DFT results

| crystal | space group | system | method | remark | equilibrium activation energy for diffusion by the Pd vacancy mechanism, relative to its most stable site (Pd-rich limit) [eV] | Q (V_Pd mechanism, equilibrium, Si-rich, from the most stable site) [eV] |
|---|---|---|---|---|---|---|
| palladium silicide (Pd2Si) | P-62m, no. 189 | solute Al atoms, chemical potentials bounded by the elemental phases or spontaneous vacancy formation, competing compounds not considered | RPBE on r2SCAN geometries | the same calculation in r2SCAN missed its lab check | 5.13 | 1.43 |